DFT results

| compound | symmetry | system | theory | remark | result |
|---|---|---|---|---|---|
| La2CoNiO6(11-20) surface | R-3 | 5.4 Å film | DFT (PBEsol) | - | work function 5.1 eV |
| MgSi2O5 | Cmcm | (001) surface, 14.4 Å film | MS0 | - | electron affinity 3.4 eV |
| AgCo2NiF8(100) surface | Cmmm | 9.9 Å film | r2SCAN+rVV10 | not the ground state | largest spin moment on one atom 2.893 μB |
| Fe3N2(100) surface | Pnma | 5.7 Å film | DFT (PBEsol) | doubtful | calculated band gap 0.0 eV |